Calculated properties

PBE+D3(BJ) predicts that Ca1 Cl2 Cs2 H2 (space group P4/mmm, no. 123) has a CBM effective mass of 1.10 m_0.

PBE gives Ga2 O4 Pb1 (space group Cc, no. 9) (biaxially strained by -0.75% in the (001) plane) a CBM effective mass of 1.00 m_0.

LDA gives Al1 Cu2 In1 O4 (space group P-3m1, no. 164) a CBM effective mass of 0.53 m_0.

PBE predicts that Al1 Fe1 La2 O6 (space group R-3, no. 148) (remark: doubtful) has a CBM effective mass of 1.89 m_0.